CCSD(T)//ωB97X-D3(BJ) gives the gas-phase dissociative ionization e⁻ + CrCp(OH) → CrCp⁺ + OH + 2 e⁻ (remark: not checked against measurements) a thermochemical threshold energy at 0 K of 10.93 eV.

r²SCAN+rVV10 gives ZnEt2 adsorbed on InP(100)-(2×2), ending in P dimers with one H each (not dissociated, surface concentration 0.72E14 cm-2) a deformation energy of the surface of 0.01 eV, a deformation energy of the adsorbate of 0.08 eV, an interaction energy of the deformed adsorbate and surface of -0.92 eV and a nonlocal dispersion term of the adsorption energy of -0.44 eV.

r²SCAN on HSE06 geometries predicts that the (Be_B + N_B) complex in h-BN [P63/mmc] (at the measured lattice, charge 0, spin 1/2, about Cs symmetry, nucleus: Be with 3 N at 1.53 to 1.59 Å, part of the defect, 2.55 Å from the atom with the most spin) has an isotropic ⁹Be hyperfine coupling a of 1.20 MHz, an axial ⁹Be hyperfine coupling b (A∥ = a + 2b) of -0.48 MHz, a quadrupole coupling eQVzz/h of ⁹Be of 2.22 MHz and a net spin on the atom (in its Voronoi cell) of 0.010 electrons.

DFT-r2SCAN predicts that an O atom (bonded to 3 Ga; 3.20 Å from the defect) at interstitial H (charge +1; as a hydroxyl; nearest metals Ga at 2.3 Å, Ga at 2.5 Å, Ga at 2.5 Å, Ga at 2.7 Å and Zn at 2.8 Å) in amorphous gallium zinc oxide with an atomic Ga:Zn ratio of 2:1 (remark: not checked against measurements; a learned potential made the glass; includes a lasting rearrangement of the glass; without the cell's charged background, about 0.2 eV higher per unit of positive charge; with the core hole its sign may differ) has an initial-state O 1s binding-energy shift (relative to its element's mean in the defect-free film) of 0.44 eV and an initial-state O 1s binding-energy shift (relative to the same atom without the defect) of -0.07 eV.

r²SCAN with half a core hole predicts that an O atom (neighbours Zn at 1.96 Å (which has 4 O), In at 2.17 Å (6 O), In at 2.20 Å (6 O), In at 2.22 Å (6 O)) in amorphous InGaZnO_x (In/Ga/Zn molar ratio 2/1/3) (undefected host, quenched structure no. 1, broadening width 1 eV, energies corrected to reproduce the experimental peak in ZnO) (remark: not checked against measurements; a learned potential made the glass) has a peak cross-section of the O K-edge absorption (1st of 3 peaks) of 1.28 Mb, a peak cross-section of the O K-edge absorption (2nd of 3 peaks) of 1.01 Mb and a peak cross-section of the O K-edge absorption (3rd of 3 peaks) of 0.43 Mb.

RPBE gives Co replacing Si at the (113) twin boundary in C54-phase TiSi2 (1 solute atom per 0.72 nm², axes chosen with a < b < c) (remark: not checked against measurements; the fracture surfaces are metastable; a lower, rearranged form isn't counted; may depend strongly on the coverage) a Rice-Wang change in the work of separation per solute atom (negative if embrittling) (solute at its most stable site on either fracture surface) of 0.68 eV.

RPBE//rev-vdW-DF2 predicts that the reaction Al(CH3)2ClI* → Al(CH3)ClI* + CH3* on Al/Cu-terminated θ-CuAl2(101) (remark: this method puts whole depositions too far uphill) has a reaction energy (each species adsorbed separately) of -0.25 eV.

harmonic transition-state theory on r²SCAN+rVV10//rev-vdW-DF2 gives the reaction Ru(acac)3* → Ru(CH3C(O)CC(CH3)O)(acac)2* + H* on Al-terminated RuAl(100) precovered with 4.3 C2H5 per nm² (1.61 nm² cell, acac: acetylacetonate) (remark: the same calculation in rev-vdW-DF2 missed its lab check on clean surfaces' barriers; may be too fast, as any rise to the separated fragments isn't counted) a log10 of the forward rate constant in s⁻¹ (200 °C) of -10.4, a log10 of the forward rate constant in s⁻¹ (300 °C) of -6.2, a log10 of the forward rate constant in s⁻¹ (400 °C) of -3.2 and a log10 of the reaction probability per collision from the gas (300 °C, if the layer doesn't block it) of -21.8.

r²SCAN molecular dynamics gives one impact of a neutral 25 eV Ar atom on single WS2 sheet (θ_i = 0° from the normal, aim point 0.1 Å off the center of the widest top-layer gap, impact parameter b = 1.73 Å (top S) and 1.87 Å (top S), T_slab = 0 K, depth = 0 at the topmost host atom, positive downward) (remark: one trajectory, not a mean) a kinetic energy of the projectile (at 80.7 fs) of 0.21 eV, a kinetic energy of the projectile (at 164.4 fs) of 0.61 eV, a kinetic energy of the projectile (at 195.8 fs) of 10.30 eV, a kinetic energy of the projectile (at 204.8 fs) of 11.47 eV and a kinetic energy of the projectile (at 222.1 fs) of 11.66 eV.

LAK on r²SCAN geometries gives an O atom (bonded to 2 Ga and 1 Zn; 3.81 Å from the defect) at an O vacancy holding two H (charge +2; as one H on metal and a hydroxyl; the missing O was bonded to 1 Ga and 2 Zn; nearest metals Ga at 1.7 Å, Zn at 2.1 Å, Zn at 2.1 Å, Zn at 2.9 Å and Zn at 3.8 Å) in amorphous gallium zinc oxide with an atomic Ga:Zn ratio of 1:1 (remark: such values missed their lab check; a learned potential made the glass) a quadrupole coupling C_Q of ¹⁷O of 4.70 MHz.

HSE06 on r²SCAN geometries gives an O atom (bonded to 3 Ga; 2.86 Å from the defect) at an O vacancy (charge +2; the missing O was bonded to 1 In and 2 Ga; nearest metals In at 2.3 Å, Ga at 2.5 Å, Ga at 2.9 Å, Ga at 3.1 Å and Ga at 3.3 Å) in amorphous indium gallium oxide with an atomic In:Ga ratio of 1:5 (remark: such values missed their lab check; a learned potential made the glass; includes a lasting rearrangement of the glass) a quadrupole coupling C_Q of ¹⁷O of 4.33 MHz.

r²SCAN-D4/SMD//B3LYP-D4 gives the aqueous cleavage of the Sn-O bond of Sn(OH)2F-OSn(OH)3 (a cluster model of SnO2) by acid hydrolysis with H3O⁺ (3 further explicit waters, etchant at 1 mol/L, hydrolysis) (remark: this method missed its lab check; includes the metal's uptake of water; the metal may hold too few waters; forms with a further bridge, which can be much lower, were left out) a Gibbs energy of the reactant complex relative to the separated reactants (25 °C) of -117.0 kJ/mol and a Gibbs energy of the transition state relative to the separated reactants (Sn-O breaks, 25 °C) of -66.7 kJ/mol.

r²SCAN+rVV10 gives the removal of one surface atom as CO2(g) on diamond(111), with one H on each top C atom, after adsorbing 18.3 O per nm² (in-plane supercell area: 0.88 nm2) (remark: not checked against measurements; an upper bound) a removal energy (at the easiest site found, with any ligands taken from the surface) of 2.28 eV.

r²SCAN on r²SCAN+rVV10 geometries predicts that a surface Ti atom (bonded to 5 O, and to C of the adsorbate; 1.5 Å below the adsorbate-free surface's top heavy atom) beside intact adsorbed 1,3-dimethylimidazol-2-ylidene on OH-terminated anatase TiO2(001) (4.7 terminal OH nm⁻²) (areal coverage of 0.78 per square nanometer) (remark: the real surface's full reconstruction is left out; at best metastable, as a reacted form is lower) has a Bader charge of Ti (ground state) of 2.31 e and a Bader charge of Ti (with the core hole, counting its charge) of 2.08 e.

HSE06 + one-dimensional multiphonon theory gives a Pb_Zn center in zinc-blende ZnSe [F-43m] (spin-polarized, total moment 1 μB at charge state +1 and 0 μB at charge state 0) (remark: other routes probably dominate; such values missed their lab check badly, and real capture can be far faster) a direct multiphonon capture cross-section at 300 K (hole capture at charge 0) of 8.9e-23 cm², a direct multiphonon capture cross-section at 450 K (hole capture at charge 0) of 1.5e-21 cm², a direct multiphonon capture coefficient at 300 K (hole capture at charge 0) of 1.1e-15 cm³/s and an activation energy of the capture cross-section near 300 K (hole capture at charge 0) of 0.19 eV.

rev-vdW-DF2 predicts that tmeda adsorbed on Si-terminated NiSi2(111) precovered with 5.2 Cl per nm² (1.15 nm² cell, tmeda: tetramethylethylenediamine) has a shortest bond from adsorbate N to surface Si of 2.06 Å, a longest C-N bond length within the adsorbate of 1.50 Å and a C-C bond length within the adsorbate of 1.54 Å.

DFT-PBEsol predicts that the band of the antisymmetric deformation of CH3 bonded to C (4 modes per cell) at the reacting site after the step AlMe2(OiPr) → AlMe(OiPr)* + Me* on pristine Mo(110) (slab model with a cell area of 1.1 nm²) (remark: such values missed their lab check in r2SCAN+rVV10; the product may have lower forms) has a harmonic wavenumber (intensity-weighted mean) of 1404 cm-1.

r²SCAN + T-matrix and Boltzmann transport gives an Au_i center in 4H-SiC (polytype 4H, defect charge +1, defect conc. 1E20/cm3, excl. free-carrier scattering, directional avg.) (remark: this method missed its lab check on dopants that give free carriers; the defect's scattering is probably a little low; rough, as a distortion around the defect is nearly unstable; its structure depends on the supercell's size) a lattice thermal conductivity at 300 K (with only the defect's force-constant change, as if it had no mass) of 134 W/(m K).

DFT-r2SCAN gives the (210) surface of TiC [Fm-3m] (C site 0.11 Å under the highest atom of one surface, stepped slab, 15.5 Å thick, 4.33 × 9.68 Å² cell) (remark: may depend on the slab's thickness) a Bader charge of -0.94 e and a shortest C-C distance of 1.371 Å.

harmonic transition-state theory on RPBE//rev-vdW-DF2 predicts that the reaction Rh(EtCp)(cod)* → Rh(EtCp)* + cod* on Rh(111) precovered with 7.6 O per nm² (1.57 nm² cell, cod: 1,5-cyclooctadiene) (remark: includes a transfer of charge that depends on the cell, and is probably overstated; the layer has a lower arrangement that the search missed; the search may have missed a lower arrangement of the layer; the path may rise further; only an estimate, as no saddle converged; may be too fast, as any rise to the separated fragments isn't counted; the reactant is unbound in this method, so this means little) has a log10 of the forward rate constant in s⁻¹ (200 °C) of -4.0, a log10 of the forward rate constant in s⁻¹ (300 °C) of -1.0 and a log10 of the forward rate constant in s⁻¹ (400 °C) of 1.2.

r²SCAN+rVV10 on rev-vdW-DF2 geometries predicts that an ordered monolayer of the alkene C13H24 (Si-H* + R-CH=CH2 → Si-CH2CH2R*, R = undec-10-enyl) on H-terminated Si(111) (one H per surface Si atom) (remark: this kind of calculation missed its lab check) has a packing density with the lowest energy per molecule (out of 3.13, 3.91 and 5.21) of 3.91 molecules/nm².

TASK on r²SCAN geometries predicts that In-site-doped InP (F-43m) with 6.1×10²⁰ Hg atoms per cm³ (3.12% of that sublattice) (periodic impurity array (q = 0), undoped r2SCAN+rVV10 latt. params., w/o SOC) (remark: not checked against measurements) has a band velocity relative to the undoped band's (corrected for the array's band folding, at the Fermi surface) of 0.99, a spectral weight kept by the unfolded band (at the Fermi surface) of 85 %, a share of the band on Hg (at the Fermi surface) of 5.4 % and a share of the band on the replaced atom before doping (at the Fermi surface) of 0.8 %.

rev-vdW-DF2 gives the sublimation 1/2 Ta2(C3H9NSi)2(NMe2)6(s) → TaC9H27N4Si(g) (C3H9NSi has SMILES C[Si](C)(C)[N-2]) (molecular solid crystallizing in P-1, primitive cell containing 6 formula units) (remark: this method missed its lab check on differences between like compounds; this functional's sublimation energies depend on the pseudopotentials) a static sublimation energy (no vibrations) of 136.7 kJ/mol and a sublimation enthalpy at 298 K (estimated as the static energy minus 2RT) of 131.7 kJ/mol.

HSE06 on r²SCAN geometries gives a Zn atom (bonded to 4 O at 1.89 to 2.01 Å) in amorphous InGaZnO_x (In/Ga/Zn molar ratio 1/3/6) (defect-free, melt-quenched sample 7) (remark: such values missed their lab check; a learned potential made the glass) a quadrupole coupling C_Q of ⁶⁷Zn of 18.9 MHz.